CaSe<sub>2</sub> (Cmcm, no. 63) / PBEsol / electronic DOS in a window of about ±0.2 eV centered on the Fermi energy 0.444 states/eV per atom
Hf2MoAu (P4/mmm) / r2SCAN / electronic DOS in a window of about ±0.2 eV centered on the Fermi energy 0.725 states/eV per atom / ⟨v<sub>F</sub>⟩ 4.268 10⁵ m/s